With DFT (r2SCAN), we obtain for an O atom (bonded to 3 In and 1 Ga; 3.98 Å from the defect) at interstitial H (charge +1; as a hydroxyl; nearest metals Ga at 2.5 Å, In at 2.7 Å, In at 2.7 Å, Ga at 2.8 Å and In at 3.1 Å) in amorphous indium gallium oxide with an atomic In:Ga ratio of 1:1 (remark: not checked against measurements; a learned potential made the glass; without the cell's charged background, about 0.2 eV higher per unit of positive charge; with the core hole its sign may differ) an initial-state O 1s binding-energy shift (relative to its element's mean in the defect-free film) of -0.03 eV and an initial-state O 1s binding-energy shift (relative to the same atom without the defect) of -0.01 eV.

With HSE06 on r²SCAN geometries, we obtain for GaAlAs2 (space group P-4m2) in which Si replaces 3.12% of the As atoms (6.8×10²⁰ cm⁻³) (ordered alloy, periodically repeated neutral dopants, lattice constants fixed at the undoped r2SCAN values, no SOC) (remark: this method missed its lab check) a rise of the absorption edge of 0.179 eV, an optical effective mass of the holes of 0.486 m_e and a unscreened plasma energy of 1.39 eV.

With PBEsol ΔSCF on HSE06 geometries, we obtain for an added As atom (bonded to 3 O at 1.75 to 1.83 Å; 4.7 Å into the amorphous SiO2 from the interface at the Si face (0001) of 4H-SiC) at a Si dangling bond (backed by three O) with As in place of the Si (charge 0; 4.7 Å into the amorphous SiO2 from the interface at the Si face (0001) of 4H-SiC) in a stack of SiO2 on polar 4H-SiC surfaces (remark: atoms' shifts narrowly missed their lab check; one small model of the interface) a difference of the As 3d binding energy from that of gaseous AsH3 (the solid's counted from the valence band maximum of 4H-SiC, and the gas's from the vacuum level) of -5.54 eV.

Calculations on the reaction TiCl3* → TiCl2* + Cl* (further dissociation; following TiCl4 → TiCl3* + Cl*; the grafted Ti is bonded to two O of the surface) on monoclinic-phase ZrO2(-111) with no adsorbates (1.33 nm² slab cell) with transition-state theory on rev-vdW-DF2//r²SCAN+rVV10 (remark: not checked against measurements) yield a log10 of the rate constant of crossing the barrier in s⁻¹ (100 °C) of 11.4, a log10 of the rate constant of crossing the barrier in s⁻¹ (200 °C) of 11.6, a log10 of the rate constant of crossing the barrier in s⁻¹ (300 °C) of 11.8 and a log10 of the rate constant of crossing the barrier in s⁻¹ (400 °C) of 11.8.

With HSE06 ΔSCF on r²SCAN+rVV10 geometries, we obtain for a surface O atom (bonded to H and 3 In; donating an H bond to O; 0.9 Å below the adsorbate-free surface's top heavy atom) beside reacted acetylacetone (enol) (split into C5H7O2 (on In) and H (on O)) on fluorinated bixbyite In2O3(111), with 3.4 bridging F per nm² (coverage 0.56 per nm²) (remark: its lab check passed, but had no case like this; other products may be lower) a core-level O 1s binding energy (from the vacuum level of the adsorbate-free surface, calibrated to one measured line) of 537.52 eV and a core-level O 1s binding-energy shift (relative to the substrate's own line) of 2.15 eV.

Calculations on the bound Cl–vacancy pair, with the vacancy on the Si site, in IrSi [Pnma] (Cl coordination: 6 Ir + 2 Si) with RPBE on rescaled r²SCAN geometries (remark: not checked against measurements; the small cell strains the interstitial, raising its energy) yield a binding energy of interstitial Cl to the vacancy (positive if they attract, without zero-point energy) of 4.19 eV and a binding energy of interstitial Cl to the vacancy (positive if they attract, with zero-point energy from r2SCAN) of 4.22 eV.

With harmonic transition-state theory on r²SCAN+rVV10//rev-vdW-DF2, we obtain for ligand dissociation Ir(CH2CH)(C2H4)(acac)* → acac* + Ir(CH2CH)(C2H4)* on the (100) facet of Ir (acac: acetylacetonate) (remark: the same calculation in rev-vdW-DF2 missed its lab check on barriers; the saddle has no imaginary mode on a rigid slab; the barrier may be too low, as DFT didn't follow the whole path) a log10 of the forward rate constant in s⁻¹ (200 °C) of 4.4, a log10 of the forward rate constant in s⁻¹ (300 °C) of 5.7, a log10 of the forward rate constant in s⁻¹ (400 °C) of 6.7 and a log10 of the backward rate constant in s⁻¹ (300 °C, per site at unit coverages) of 2.1.

With DFT (r2SCAN), we obtain for an O atom (bonded to 2 In and 1 Ga; 2.90 Å from the defect) at interstitial H (charge +1; as a hydroxyl; nearest metals Ga at 2.2 Å, Ga at 2.4 Å, Ga at 2.5 Å, In at 2.9 Å and Ga at 3.3 Å) in amorphous In-Ga oxide (In:Ga = 1:2) (remark: such values missed their lab check; a learned potential made the glass) a quadrupole coupling C_Q of ¹⁷O of 5.96 MHz and a field-gradient asymmetry η of 0.26.

Calculations on a C atom (in C9H24HfN3; bonded to 3 H and N; 2.5 Å above the adsorbate-free surface's top heavy atom) of the adsorbed product of the step O-H* + Hf(NEtMe)4 → O-Hf(NEtMe)3* + HNEtMe on hydroxylated ZnO(10-10) surface of wurtzite with 3.0 terminal OH, 3.0 bridging OH and 3.0 H2O molecules per nm² (coverage 0.75 × 10¹⁴ cm⁻²) with r²SCAN+rVV10 (remark: the product may have lower forms) yield a bond length C-H of 1.10 Å and a bond length C-N of 1.45 Å.

With binary-encounter-Bethe (BEB) theory on G0W0 levels//ωB97X-D3(BJ), we obtain for gaseous SiMe2(OMe)2 (name: dimethoxydimethylsilane) (remark: not checked against measurements) a total electron-impact ionization cross section at 12 eV of 0.316 Å², a total electron-impact ionization cross section at 15 eV of 1.83 Å², a total electron-impact ionization cross section at 20 eV of 5.96 Å², a total electron-impact ionization cross section at 30 eV of 12.2 Å², a total electron-impact ionization cross section at 50 eV of 17.5 Å² and a total electron-impact ionization cross section at 70 eV of 18.8 Å².

With DFT (r2SCAN), we obtain for O-on-As defect near the interface of Al2O3 on an As-terminated In0.5Ga0.5As(001) substrate (depth 4.4 Å into In0.5Ga0.5As from interface 1 (top As-terminated In0.5Ga0.5As(001)/Al2O3 interface), bonded to 2 Ga and 2 In) (remark: one site in one model; shallow levels aren't counted) a stable charge across the gap of In0.5Ga0.5As of 1 e.

Calculations on the O_P–Si_In pair in InP (charge 0, Cs symmetry, local vibrational mode: the 6th highest of 8, in a phonon gap) with DFT (r2SCAN) (remark: its lab check passed, but had no case like this) yield an isotope shift of the harmonic wavenumber (¹⁸O in place of ¹⁶O at the defect's O) of -3.3 cm-1 and an isotope shift of the harmonic wavenumber (³⁰Si in place of ²⁸Si at the defect's Si) of -0.8 cm-1.

With PBEsol on HSE06 geometries, we obtain for the Be_Ga–Li_i pair in β-Ga2O3 (charge +1, spin 1/2, on the Ga site with 4 O at a mean 1.84 Å, about Cs symmetry, nucleus: O with 4 Ga at 1.89 to 2.11 Å, 2.63 Å from the atom with the most spin, mean of 2 alike) an isotropic ¹⁷O hyperfine coupling a of -2.96 MHz, an axial ¹⁷O hyperfine coupling b (A∥ = a + 2b) of -8.22 MHz, a quadrupole coupling eQVzz/h of ¹⁷O of -2.20 MHz and a net spin on the atom (in its Voronoi cell) of 0.048 electrons.

Calculations on the aqueous half-reaction [TiOF4]²⁻ + H2O + H⁺ + e⁻ ⇌ [TiF4(OH)(H2O)]²⁻ with PBE0-D3(BJ)/SMD//B3LYP-D4 with no outer waters (remark: the same calculation in ωB97M-V/SMD missed its lab check; the method's mean absolute error on like measurements is 0.38 V) yield a standard reduction potential vs SHE of -0.84 V.

Calculations on the reaction CH3* + H* → CH4(g) (recombinative desorption) at two bonded surface atoms (Ga-CH3 and Bi-H) on otherwise uncovered (110) surface of GaAs (1.35 nm² slab cell) with transition-state theory on RPBE//r²SCAN+rVV10 (remark: r2SCAN+rVV10 missed its lab check on barriers) yield a log10 of the rate constant of crossing the barrier in s⁻¹ (400 °C) of 6.7, a log10 of the rate constant of crossing the barrier in s⁻¹ (550 °C) of 7.8 and a log10 of the rate constant of crossing the barrier in s⁻¹ (700 °C) of 8.5.

Calculations on Ge diffusion by exchange with a vacancy in Ni2Al3 [P-3m1] (on the Al sublattice, in a pair with one Al vacancy) with DFT (r2SCAN) (remark: not checked against measurements) yield a solute-vacancy binding energy (positive if they attract) of 0.25 eV.

Calculations on SiI3CH2CHCH2(ads) → SiI2CH2CHCH2(ads) + I(ads) on NiSi(010) (Ni/Si termination, b < a < c) with optB88-vdW//rev-vdW-DF2 (remark: not checked against measurements) yield a reaction energy (each species adsorbed separately) of -1.58 eV.

With DFT (r2SCAN), we obtain for a single interstitial Ru atom in a-WO3 (charge state +3, averaged over the lowest-energy site in each cell) (remark: this method missed its lab check; a learned potential made the glass) a distance from Ru to its nearest atom of 1.85 Å.

Calculations on the reactant complex of the gas-phase protolysis Hf(CH3O)2Cl2 + CH3OH → Hf(CH3O)3Cl + HCl (singlet) with PBE0-D3(BJ)//ωB97X-D3(BJ) (remark: not checked against measurements) yield an enthalpy at 298 K relative to the separated reactants of -64.8 kJ/mol.

Calculations on the recoil ejection of O from the surface of fluorinated bixbyite Y2O3(111), with 9.3 F per nm² (O sitting 0.35 Å below the top atom, 3-fold coordinated to substrate Y, kicked straight out along the normal, lateral cell area 1.94 nm², 0 K) with DFT (r2SCAN) yield a mean length of its O-Y bonds to the surface (before the kick) of 2.20 Å, a Bader charge of the kicked O (before the kick) of -1.42 e and a mean Bader charge of the Y bonded to it (before the kick) of 2.27 e.

With r²SCAN+rVV10, we obtain for the etch step (*NH)2(*O)SiF + HF(g) → (*NH)(*O)SiF2 + *NH2 (HF breaking the Si-N back bond, with a neighbouring group of the surface as the proton's relay) on amorphous Si2N2O with 1.7 NH2, 3.4 OH and 3.4 NH per nm² (at a site where one Si atom starts bonded to F at 1.59, O at 1.64, N at 1.69, N at 1.71 Å, 1.18 nm² cell) (remark: one patch of a glass that a learned potential made; one site of one small amorphous model; the surface is metastable, as it has a lower form) a zero-point correction to the activation barrier (from the adsorbed state) of 0.09 eV, a zero-point correction to the transition-state energy (relative to the separated reactants) of 0.14 eV and a zero-point correction to the adsorption energy before reaction of 0.06 eV.

With LAK on r²SCAN geometries, we obtain for a Zn atom (bonded to 4 O at 1.98 to 1.99 Å) in amorphous indium zinc oxide with an atomic In:Zn ratio of 1:2 (defect-free, melt-quenched sample 7) (remark: such values missed their lab check; a learned potential made the glass; the sign means little, as η is near 1) a quadrupole coupling C_Q of ⁶⁷Zn of 12.0 MHz.

Calculations on a Ga atom (bonded to 5 O at 1.84 to 2.10 Å) in a-InGaZnO (In:Ga:Zn = 2:1:2) (defect-free, melt-quenched sample 6) with r²SCAN with semicore states (remark: such values missed their lab check; a learned potential made the glass) yield a quadrupole coupling C_Q of ⁷¹Ga of -23.7 MHz.

With B3LYP-D4/C-PCM, we obtain for the second TS of Si-N bond scission by H3PO4 in aqueous solution (Si(NH2)2(OH)-NHSiH3 cluster model of silicon nitride) (2 further explicit waters, etchant at 1 mol/L, associative path; at this point: Si-O forms) a Si-N distance (bond to the leaving group) of 1.743 Å, a magnitude of the imaginary frequency of 161 cm-1, a Si-O distance (forming bond) of 2.258 Å and an angle between the forming bond and the bond to the leaving group of 167 degrees.

With RPBE on r²SCAN+rVV10 geometries, we obtain for a ferroelectric o-phase (Pca21) Hf0.5Zr0.5O2 (001) layer between two grounded W (110) contacts (8 cation layers, chemically ordered alloy, body-centered cubic W strained into lattice match with the film, sharp-interface monodomain model, P relative to Fm-3m fluorite, top-interface H excess of 1/2 per terminating cation, polarized from top to bottom) (remark: not checked against measurements) an out-of-plane electric field in the film (negative if it opposes the polarization) of 1.5 MV/cm.

Calculations on Cr_La in hexagonal La2O3 [P-3m1] (μ_tot(q = +3) = 0 μB, μ_tot(q = +2) = 1 μB) with DFT (r2SCAN) (remark: from an extrapolated curve; such barriers missed their lab check, and real ones can be far lower) yield a classical capture barrier from the configuration-coordinate curves (electron capture at charge +3) of 1.60 eV.

Calculations on Ca diffusion by exchange with a vacancy in NbSi2 [P6_222] (on the Si sublattice, in a pair with one Si vacancy) with DFT (r2SCAN) (remark: not checked against measurements; activation energies built on it missed their lab check) yield a migration barrier (along [001]) of 1.88 eV, a upper bound on the migration barrier (in all three dimensions) of 2.32 eV and a top of the highest hop in which the guest moves (above the lowest guest-vacancy pair) of 1.78 eV.

Calculations on B_O in ζ-Nb2O5 (8f position, 2-fold Nb coordination at mean distance 1.94 Å, μi set to the elemental phases) with hybrid DFT (HSE06) (remark: a lower state may be missing; not checked against measurements) yield a formation energy with Fermi level at valence band top (charge +4) of -9.81 eV.

With r²SCAN ΔSCF on r²SCAN+rVV10 geometries, we obtain for an N atom (bonded to N, and to Hf of the surface) of intact adsorbed N2 on clean (001) face of HfO2 in the monoclinic phase (coverage 0.95 × 10¹⁴ cm⁻²) (remark: not checked against measurements; the surface is metastable, as it has a lower form) an initial-state part of the N 1s shift (relative to N bonded to N in gaseous N2) of 1.51 eV.

Calculations on the gas-phase protolysis ScCp3 + N2H4 → Sc(NH2NH)Cp2 + CpH with PW6B95-D3(BJ)//ωB97X-D3(BJ) (remark: the same calculation in ωB97M-V missed its lab check on activation energies) yield a transition-state enthalpy at 298 K (relative to the separated reactants, singlet path, step 1 of 2) of 8.5 kJ/mol.

Calculations on a single Ag adatom at a close-packed step of V(110) with RPBE yield an energy at the step's foot relative to the terrace of -0.143 eV.

With binary-encounter-Bethe (BEB) theory on G0W0 levels//ωB97X-D3(BJ), we obtain for gaseous TeCl(NHtBu) (name: (tert-butylamido)chlorotellurium) (remark: not checked against measurements) a total electron-impact ionization cross section at 10 eV of 0.625 Å², a total electron-impact ionization cross section at 12 eV of 1.63 Å², a total electron-impact ionization cross section at 15 eV of 4.43 Å², a total electron-impact ionization cross section at 20 eV of 9.74 Å², a total electron-impact ionization cross section at 30 eV of 17.0 Å² and a total electron-impact ionization cross section at 50 eV of 22.3 Å².